| formula | space group | system | functional | result |
|---|---|---|---|---|
| intermetallic MnFeNi2 | Pmmm | biaxially strained by +1% in the (100) plane | PBE | largest Mn–ligand distance in the first coordination shell 2.654 Å; relative change in the (100) interplanar spacing -0.701 % |
| MnFe2 | Cmmm | +0.5% biaxial strain in the (001) plane | PBE | largest Mn–ligand distance in the first coordination shell 2.856 Å; relative change in the (001) interplanar spacing -0.355 % |
| Mn2CoNi | Pmmm | - | PBEsol | largest Mn–ligand distance in the first coordination shell 2.492 Å |